DFT results

We ran HSE06 hybrid DFT on tellurium-site iodine in STeW (space group P$\bar{6}$m2, hexagonal) (1 out of 8) and found that its calculated largest spacing between adjacent energy levels near the Fermi level is 0.658 eV, its calculated gap between the highest occupied and lowest unoccupied levels is 0.000 eV, its net magnetic moment of the simulation cell (spin only) is 1 μ_B and its highest spin moment of any atom is 0.154 μ_B.
We ran BLYP+D3 on C$_{2}$PbSi (space group P3m1, trigonal) and found that its calculated largest spacing between adjacent energy levels near the Fermi level is 0.240 eV and its calculated gap between the highest occupied and lowest unoccupied levels is 0.240 eV.
When a neutral sulfur-site vacancy (site 3 of 6) in PS$_{3}$Sn (space group Pc, monoclinic) (40-atom supercell) is calculated with HSE06 hybrid DFT, the calculated largest spacing between adjacent energy levels near the Fermi level is 2.485 eV and the calculated gap between the highest occupied and lowest unoccupied levels is 2.485 eV.
When a neutral germanium-site vacancy in α-quartz germanium dioxide (27-atom supercell) is calculated with PW91, the calculated largest spacing between adjacent energy levels near the Fermi level is 1.788 eV. As measured, undoped GeO2 (hexagonal, quartz type, P3121) has a band gap of 6.6 eV.
We ran DFT (PBEsol) on copper-site zinc in ClCuGaP (space group I2$_{1}$2$_{1}$2$_{1}$, orthorhombic) (dopant: Zn, 12.5%) and found that its calculated largest spacing between adjacent energy levels near the Fermi level is 0.542 eV and its calculated gap between the highest occupied and lowest unoccupied levels is 0.000 eV.
We ran HSE06@PBE on Ag$_{3}$BiIn$_{2}$O$_{6}$ (space group C2/m, monoclinic) and found that its calculated largest spacing between adjacent energy levels near the Fermi level is 2.948 eV and its calculated gap between the highest occupied and lowest unoccupied levels is 2.948 eV.
We ran HSE06+D3(BJ)-ATM on a neutral O interstitial in In3Ga2AlAs6 (space group Cm) (36-atom cell) (remark: doubtful: the step to a band edge, which was taken from another method's bands, may not hold here) and found that its calculated largest spacing between adjacent energy levels near the Fermi level is 0.547 eV and its calculated gap between the highest occupied and lowest unoccupied levels is 0.547 eV.
We ran DFT (PBEsol) on sulfur-site bromine (site 1 of 3) in GeRb$_{2}$S$_{3}$ (space group C2/m, monoclinic) (dopant: Br, 16.7%) and found that its calculated largest spacing between adjacent energy levels near the Fermi level is 0.983 eV and its calculated gap between the highest occupied and lowest unoccupied levels is 0.072 eV.